Relaxed structures from a DFT study of an O vacancy near the interface of orthorhombic HfO2(100) on amorphous SiO2

They can include metastable forms and reference structures, such as a clean host or a free molecule. Learned potentials proposed many of the starting structures, and made any amorphous part.

A periodic cell (Hf100O347Si74), relaxed in HSE06:
521
Lattice="11.312 11.2991 0 -11.2096 11.2991 0 0 0 25.829" pbc="T T T"
O -1.609 7.975 0.015
O -2.626 17.188 -0.001
O -1.579 19.277 0.032
O -0.053 21.527 0.037
O 2.887 6.014 0.124
O -0.085 10.214 0.052
O 6.756 12.398 0.137
O -6.345 7.645 0.204
O 4.952 7.645 0.233
O -4.034 8.836 0.239
O -4.503 12.373 0.171
O 2.903 17.311 0.164
O 0.362 6.777 0.303
O 7.247 8.858 0.312
O -1.94 13.215 0.317
O 9.317 13.215 0.275
O 0.367 18.059 0.344
O -8.823 10.924 0.399
O 2.458 10.925 0.372
O -6.344 15.445 0.429
O 4.903 15.45 0.428
Hf -2.179 4.126 0.95
Hf 2.453 13.14 0.924
Hf 1.126 16.248 0.945
Hf 1.104 4.973 0.956
Hf -8.818 13.137 0.951
Hf -2.145 15.416 0.966
Hf -7.724 9.299 1.093
Hf 3.558 9.297 1.076
Hf -0.007 8.566 1.202
Hf 6.804 10.711 1.25
Hf 0.038 19.879 1.193
Hf 4.615 5.874 1.288
Hf -4.457 10.669 1.263
Hf 4.66 17.184 1.281
Hf -3.072 7.383 1.391
Hf -0.784 11.907 1.435
Hf 10.464 11.916 1.429
Hf -5.338 14.091 1.365
Hf 5.929 14.104 1.355
Hf -3.016 18.68 1.431
O -2.503 10.708 1.748
O -0.389 3.711 1.843
O 8.748 10.72 1.757
O -6.996 12.908 1.794
O 4.272 12.902 1.77
O -4.714 6.193 1.871
O 1.866 8.435 1.881
O -0.352 15.002 1.851
O -4.662 17.488 1.893
O 1.897 19.73 1.907
O 0.934 1.095 2.446
O 2.01 3.392 2.438
O -5.959 10.059 2.397
O 5.322 10.056 2.391
O 0.998 12.395 2.442
O -3.549 14.623 2.431
O 7.725 14.629 2.417
O 2.065 14.698 2.413
O -2.41 5.599 2.569
O 3.184 5.567 2.633
O -7.113 7.883 2.639
O -1.387 7.91 2.554
O 4.155 7.878 2.646
O -2.358 16.89 2.59
O -1.315 19.205 2.568
O -0.266 10.192 2.676
O -4.752 12.311 2.73
O 6.51 12.326 2.716
O 3.275 16.871 2.666
O -0.223 21.497 2.67
O 0.711 6.144 2.931
O 7.488 8.626 3.018
O -3.793 8.662 2.963
O -8.248 10.685 3.022
O 3.02 10.684 3.016
O -5.927 15.31 3.034
O 5.348 15.292 3.036
O 0.776 17.411 2.954
O -1.496 1.635 3.104
O -1.44 12.921 3.114
Hf 0.258 2.841 3.606
Hf -4.231 5.098 3.637
Hf 2.417 7.304 3.605
Hf -6.622 11.813 3.601
Hf 4.641 11.813 3.591
Hf 0.314 14.14 3.605
Hf 2.463 18.595 3.611
Hf -2.024 9.664 3.706
Hf 9.239 9.66 3.716
Hf -4.182 16.399 3.652
Hf 3.415 4.063 4.008
Hf -0.999 6.284 4.011
Hf -5.631 8.56 3.957
Hf 5.635 8.56 3.962
Hf -10.005 10.837 3.976
Hf 1.264 10.84 3.972
Hf -3.291 13.108 4.018
Hf 7.97 13.113 4.014
Hf 3.473 15.358 4.009
Hf -0.939 17.576 4.02
O -0.956 4.231 4.516
O -5.453 6.506 4.476
O 5.802 6.505 4.488
O 1.252 8.755 4.496
O -3.189 11.061 4.529
O 8.071 11.064 4.527
O -7.721 13.272 4.463
O 3.537 13.266 4.453
O -0.906 15.521 4.524
O 1.3 20.053 4.506
O 0.512 1.288 5.014
O -1.73 8.08 5.043
O -6.213 10.319 5.013
O 5.05 10.324 5.008
O 0.565 12.586 5.011
O 7.328 14.862 5.049
O 2.742 5.809 5.1
O -3.938 14.858 5.056
O 2.792 17.105 5.114
O -1.676 19.377 5.056
O 1.669 3.541 5.212
O -2.824 5.811 5.196
O -7.333 8.053 5.238
O 3.927 8.056 5.242
O -0.584 10.342 5.245
O 1.724 14.838 5.205
O -2.773 17.107 5.207
O -0.535 21.641 5.249
O -5.052 12.597 5.31
O 6.212 12.601 5.303
O 0.176 6.517 5.717
O -4.335 8.796 5.669
O 6.92 8.798 5.686
O 2.46 11.05 5.71
O -8.801 11.052 5.711
O 9.183 13.328 5.748
O -6.558 15.553 5.718
O 4.708 15.553 5.713
O 0.226 17.815 5.727
O -2.083 13.325 5.754
Hf -2.191 4.076 6.277
Hf 4.553 6.325 6.265
Hf 0.074 8.602 6.251
Hf -4.436 10.854 6.266
Hf 6.826 10.857 6.265
Hf -8.915 13.096 6.262
Hf 2.346 13.094 6.259
Hf -2.143 15.372 6.284
Hf 4.606 17.623 6.262
Hf 0.123 19.9 6.257
Hf 1.356 5.117 6.646
Hf -3.177 7.402 6.58
Hf -7.626 9.643 6.6
Hf 3.637 9.644 6.6
Hf -0.889 11.93 6.596
Hf 10.372 11.932 6.6
Hf 5.887 14.171 6.648
Hf 1.41 16.413 6.647
Hf -3.127 18.701 6.587
Hf -5.379 14.171 6.653
O -4.862 6.209 7.103
O 1.911 8.53 7.128
O -4.815 17.509 7.111
O 1.964 19.825 7.129
O -0.364 3.965 7.163
O -2.622 10.792 7.162
O 8.64 10.792 7.163
O -7.1 13.04 7.182
O 4.164 13.041 7.175
O -0.314 15.264 7.164
O 0.829 1.138 7.579
O -1.398 7.934 7.623
O -5.869 10.206 7.633
O 5.392 10.209 7.632
O 0.878 12.437 7.573
O -1.347 19.232 7.632
O 3.14 5.648 7.675
O -3.605 14.73 7.706
O 7.662 14.729 7.699
O 3.196 16.942 7.677
O -2.514 5.669 7.814
O -6.997 7.946 7.835
O 4.262 7.95 7.84
O -0.264 10.176 7.796
O -2.469 16.968 7.821
O -0.212 21.477 7.8
O 1.982 3.384 7.914
O -4.712 12.457 7.944
O 6.552 12.459 7.941
O 2.036 14.678 7.903
O 0.767 6.245 8.334
O -3.76 8.534 8.318
O 7.5 8.533 8.328
O 0.819 17.54 8.338
O -1.517 1.743 8.413
O -8.192 10.78 8.36
O 3.07 10.783 8.36
O -1.47 13.04 8.416
O -5.973 15.244 8.417
O 5.293 15.242 8.411
Hf 0.185 2.872 8.927
Hf -4.336 5.196 8.886
Hf 2.499 7.404 8.86
Hf -2.067 9.701 8.854
Hf 9.193 9.7 8.86
Hf -6.487 11.94 8.932
Hf 4.778 11.939 8.927
Hf 0.234 14.173 8.922
Hf -4.293 16.499 8.893
Hf 2.549 18.701 8.855
Hf -10.039 10.785 9.133
Hf 1.222 10.78 9.128
Hf -1.088 6.396 9.164
Hf -1.04 17.693 9.167
Hf 3.413 4.025 9.336
Hf -5.578 8.671 9.27
Hf 5.679 8.673 9.277
Hf -3.31 13.22 9.328
Hf 7.955 13.216 9.327
Hf 3.466 15.32 9.324
O 1.208 8.73 9.643
O 1.264 20.034 9.643
O -5.577 6.578 9.671
O 5.673 6.58 9.676
O -0.978 4.331 9.815
O -0.939 15.628 9.811
O -3.016 11.219 9.942
O 8.244 11.218 9.941
O -7.688 13.254 9.973
O 3.575 13.251 9.968
O 0.636 1.222 10.089
O 0.692 12.518 10.076
O 2.721 5.82 10.238
O -1.698 8.137 10.209
O -6.116 10.432 10.222
O 5.157 10.44 10.218
O 2.779 17.113 10.232
O -1.646 19.437 10.216
O -0.594 10.343 10.328
O -0.539 21.641 10.335
O -2.876 5.948 10.373
O -3.938 15.004 10.389
O 7.333 15 10.383
O -2.83 17.252 10.382
O -7.387 8.166 10.505
O 3.869 8.178 10.517
O 1.606 3.532 10.612
O -5.051 12.751 10.586
O 6.216 12.754 10.587
O 1.65 14.831 10.585
O -4.287 8.92 10.94
O 6.976 8.922 10.946
O 0.005 6.543 10.999
O -6.578 15.599 11.036
O 4.689 15.589 11.028
O 0.056 17.841 10.995
O -2.146 2.2 11.131
O -8.994 10.818 11.099
O 2.252 10.808 11.1
O -2.106 13.503 11.135
Hf 4.438 6.394 11.42
Hf 0.123 8.638 11.412
Hf 4.501 17.678 11.41
Hf 0.176 19.932 11.413
Hf -2.246 4.258 11.473
Hf 2.221 12.843 11.479
Hf -9.038 12.85 11.492
Hf -2.203 15.562 11.477
Hf -4.553 10.929 11.634
Hf 6.713 10.925 11.636
Hf -1.271 11.708 11.646
Hf 10.004 11.71 11.656
Hf 1.23 5.258 11.841
Hf -3.058 7.53 11.813
Hf 1.291 16.555 11.82
Hf -3.007 18.836 11.825
O -4.896 6.326 12.134
O 6.356 6.355 12.138
Hf -5.321 14.345 12.077
Hf 5.948 14.339 12.07
O 1.806 8.217 12.29
Hf -7.917 9.462 12.274
Hf 3.321 9.479 12.322
O 1.869 19.505 12.269
O -0.439 3.978 12.499
O -0.386 15.282 12.477
O 0.295 1.481 12.591
O -2.828 11.046 12.56
O 8.442 11.047 12.56
O 0.336 12.777 12.571
O 3.002 5.809 12.813
O -1.392 8.153 12.849
O 3.068 17.085 12.8
O -0.31 10.287 12.899
O -7.742 12.317 12.943
O 3.516 12.277 12.926
O -1.337 19.455 12.86
O -0.243 21.584 12.908
O -2.498 5.781 12.962
O -6.097 10.36 13.037
O 5.172 10.351 13.049
O -2.456 17.086 12.974
O -6.65 7.712 13.13
O 4.596 7.729 13.148
O -5.129 12.563 13.086
O 6.135 12.557 13.084
O 1.964 14.563 13.207
O -3.765 15.095 13.195
O 7.511 15.083 13.19
O 1.902 3.275 13.266
Si 0.291 2.866 13.401
Si 0.35 14.168 13.366
Si -5.173 7.192 13.544
O -3.988 8.233 13.517
O 7.273 8.248 13.529
Si 6.078 7.217 13.551
O -6.662 14.73 13.56
O 4.593 14.691 13.552
Si -6.423 11.812 13.744
Si 4.841 11.808 13.741
O 0.864 17.124 13.742
O 0.802 5.835 13.763
Si -0.962 9.257 13.983
Si -0.885 20.549 13.992
Si -3.459 5.127 14.116
O -8.532 9.834 14.147
Si -3.432 16.441 14.123
O 2.703 9.848 14.196
Si 2.276 6.128 14.306
Si 3.217 14.782 14.345
Si 2.339 17.394 14.288
Si 3.181 3.523 14.368
O -4.795 5.977 14.589
O -4.767 17.292 14.589
O -0.274 2.661 14.848
O 0.296 8.715 14.818
O -0.157 13.992 14.833
O 0.383 19.99 14.804
O -2.117 9.58 15.065
O 9.2 9.581 15.105
O 2.945 16.155 15.139
Si 1.956 20.193 15.147
O 2.908 4.9 15.155
O 2.519 7.436 15.197
Si 1.86 8.923 15.199
O 2.611 18.707 15.16
O -6.43 11.966 15.371
O 4.821 11.973 15.367
O 2.894 13.617 15.428
O -2.587 4.948 15.46
O -8.292 13.682 15.485
O -2.583 16.273 15.483
O 0.423 11.571 15.919
O -10.839 11.584 15.97
Si -0.146 13.055 16.144
Si -0.261 1.746 16.177
Si -7.045 13.133 16.346
Si 4.133 13.109 16.328
O -1.827 7.328 16.396
O -1.742 18.627 16.439
O -1.707 12.883 16.525
O -6.031 14.404 16.531
O 5.048 14.453 16.511
Si -2.144 8.914 16.554
O 9.497 12.848 16.569
Si -2.001 20.223 16.599
Si -1.907 5.749 16.705
O -9.429 9.505 16.665
O 1.741 9.525 16.725
Si -1.818 17.042 16.698
O -0.415 16.282 16.957
O -0.51 5.008 17.067
Si 0.478 10.461 17.125
Si 0.65 21.738 17.126
O 0.516 2.612 17.295
O -3.587 9.118 17.318
O -0.918 9.639 17.342
O 0.616 13.916 17.288
O 7.483 14.369 17.267
O 7.793 9.148 17.401
O -3.618 14.366 17.449
O -0.754 20.933 17.37
Si 6.032 14.889 17.714
O 3.723 12.647 17.832
O -7.495 12.703 17.848
Si 8.672 13.453 17.814
Si -5.101 14.849 17.778
Si -2.26 13.625 17.864
Si -0.339 15.026 18.02
Si -0.251 3.782 18.107
O -2.7 5.567 18.085
O 6.085 16.465 18.112
O -2.509 16.788 18.138
O -5.064 16.432 18.162
O -10.322 11.245 18.49
O 0.629 11.376 18.465
O -1.612 3.079 18.665
O 8.043 12.237 18.655
Si -4.306 8.925 18.788
Si 7.134 8.875 18.879
O -2.65 12.431 18.874
Si -3.995 5.836 18.971
O 5.57 14.048 19.014
Si -3.818 17.069 19.018
O -5.926 8.971 19.087
O -5.623 14.027 19.063
O -3.988 7.415 19.245
O 5.527 8.982 19.187
Si -6.942 13.139 19.323
Si 4.293 13.105 19.298
O -3.791 18.645 19.261
O 0.63 4.236 19.354
O 0.333 15.519 19.396
O 1.252 6.797 19.631
O -3.699 10.094 19.716
O 1.095 18.089 19.657
O 0.944 9.367 19.846
O 7.849 9.908 19.895
Si 0.382 22.201 19.946
Si 0.316 10.821 19.952
Si -2.685 11.309 20.013
O 10.063 11.322 20.025
Si 8.478 11.388 19.953
O -6.506 11.814 20.105
O 4.773 11.799 20.095
O 0.512 20.611 20.055
O -1.245 10.667 20.243
O -8.29 8.541 20.293
O 3.318 13.888 20.343
Si 0.995 16.622 20.346
O -3.891 5.102 20.398
Si 1.136 5.358 20.36
O 3.223 8.389 20.445
O -7.895 13.95 20.367
O -3.711 16.334 20.448
Si 1.641 8.109 20.495
Si -6.693 8.685 20.51
Si 1.471 19.421 20.506
Si 4.793 8.664 20.616
O 2.499 16.266 20.775
O 2.61 5.055 20.909
O -10.185 11.691 21.123
O 0.93 11.737 21.118
O 5.004 15.717 21.129
O 7.991 12.18 21.248
O -6.131 15.678 21.2
O -6.132 7.379 21.292
O -3.095 12.076 21.349
Si 3.519 15.175 21.342
Si 3.576 3.89 21.412
O 5.427 7.381 21.367
O -6.367 9.825 21.615
Si 6.51 15.925 21.64
O 0.174 5.484 21.659
O 5.039 9.857 21.684
Si -6.543 11.413 21.672
Si 4.703 11.423 21.672
Si -4.62 15.858 21.697
O 0.139 16.734 21.718
O 0.981 7.943 21.972
O 1.048 19.163 22.049
O -4.028 14.451 22.192
O 7.125 14.544 22.176
O 3.252 11.676 22.272
O -7.926 11.773 22.365
Si -3.946 12.867 22.422
Si 7.216 12.96 22.39
Si 1.692 11.931 22.516
Si -9.504 11.952 22.545
O -5.405 12.193 22.507
O 5.748 12.306 22.53
O -4.864 5.742 22.816
Si 0.442 6.632 22.778
Si 0.443 17.874 22.83
Si -5.868 7.016 22.851
Si 5.565 6.956 22.922
O 3.342 14.972 22.948
O -4.672 16.954 22.895
O 3.379 3.651 23.008
O 1.389 2.129 23.133
O 1.408 13.405 23.117
O 4.138 6.698 23.62
O 1.219 10.862 23.648
O 4.065 18.016 23.616
O -0.898 6.768 23.66
O -5.143 8.216 23.698
O -10.005 10.877 23.658
O 8.094 12.762 23.74
O -0.905 18.061 23.688
O 1.647 6.285 23.777
O 6.267 8.153 23.78
O -3.122 12.689 23.804
O 1.612 17.508 23.864
Si 2.508 2.839 24.113
Si 2.523 14.141 24.079
Si 2.859 6.969 24.616
Si 2.824 18.259 24.654
O 3.347 13.047 24.911
O -7.906 13.032 24.953
O 2.699 8.49 25.131
Si -1.103 6.437 25.247
Si -5.414 8.675 25.207
Si 5.898 8.666 25.247
Si -10.117 11.066 25.239
Si 1.147 11.058 25.232
Si 7.944 13.248 25.244
O 2.657 19.779 25.168
Si -3.31 13.218 25.284
Si -1.089 17.73 25.274
O 1.898 14.869 25.449
O 1.872 3.576 25.474
O -0.614 4.796 25.51
O -0.596 16.082 25.512
O -6.074 10.097 25.615
O 5.22 10.095 25.598
O -3.805 14.715 25.631
O 7.46 14.741 25.623
O 0.633 12.522 25.749
O 0.58 1.232 25.754
O -2.651 5.892 25.796
